Q: What does r²SCAN give for the (10-10) surface of Mg6RhBi2 (P-62m) (7.0 Å film)?
A: The density of states within about 0.2 eV of the Fermi level is 0.204 states/eV per atom.

Task: estimate the HISS result for the (110) surface of Pd5Au4Bi (P4/mmm) (9.5 Å film).
Answer: density of states within about 0.2 eV of the Fermi level 0.237 states/eV per atom

Task: estimate the HSE result for the (101) surface of Ba3Ti2O6 (I4/mmm) (7.8 Å film).
Answer: density of states within about 0.2 eV of the Fermi level 0.442 states/eV per atom

Task: estimate the HSE12 result for the (10-10) surface of BaLa2Se3 (P-3m1) (3.8 Å film).
Answer: density of states within about 0.2 eV of the Fermi level 0.687 states/eV per atom

Q: What does BEEF-vdW give for the (10-10) face of Sc3RhNi2Sn3 (P-62m, no. 189) (18.8 Å film)?
A: The density of states within about 0.2 eV of the Fermi level is 0.550 states/eV per atom.

Task: estimate the r²SCAN result for the (001) surface of Au3Ag2In2 (P-1) (19.8 Å film) (remark: doubtful).
Answer: density of states within about 0.2 eV of the Fermi level 0.335 states/eV per atom

Task: estimate the r²SCAN result for the (110) face of Sc4ZrZn (P4/mmm, no. 123) (9.1 Å film).
Answer: density of states within about 0.2 eV of the Fermi level 1.365 states/eV per atom

Task: estimate the optB86b-vdW result for the (001) face of HfAs (Cmcm, no. 63) (17.5 Å film).
Answer: density of states within about 0.2 eV of the Fermi level 0.423 states/eV per atom